{"compound": "indium(III) phosphide", "system": "C_In", "method": "r²SCAN+rVV10", "unpaired electrons (charge +1)": 0.0, "unpaired electrons (charge 0)": 1, "unpaired electrons (charge -1)": 0.0, "local moment on the C atom (charge 0, in its PAW sphere) [μB]": 0.33}
{"compound": "ScAl₇N₈", "space_group": "Cm, no. 8", "system": "Si_Al, atomically ordered alloy, substitution at the 4b Wyckoff site, 4 neighbouring N atoms, average site–N distance 1.89 Å", "method": "DFT-r2SCAN", "unpaired electrons (charge +1)": 0.0, "unpaired electrons (charge 0)": 1}
{"compound": "disilicon dinitride oxide", "space_group": "Cmc2₁, no. 36", "system": "Feᵢ", "method": "DFT-r2SCAN", "remark": "a lower state may be missing", "unpaired electrons (charge +2)": 4, "unpaired electrons (charge +1)": 3, "unpaired electrons (charge -1)": 1, "unpaired electrons (charge -2)": 0.0, "unpaired electrons (charge -3)": 1, "local moment on the Fe atom (charge +2, in its PAW sphere) [μB]": 3.62}
{"compound": "magnesia", "system": "Niᵢ", "method": "DFT-r2SCAN", "remark": "a lower state may be missing", "unpaired electrons (charge +3)": 3, "unpaired electrons (charge +2)": 2, "unpaired electrons (charge +1)": 1, "unpaired electrons (charge 0)": 0.0, "local moment on the Ni atom (charge +3, in its PAW sphere) [μB]": 1.66, "local moment on the Ni atom (charge +2, in its PAW sphere) [μB]": 1.42}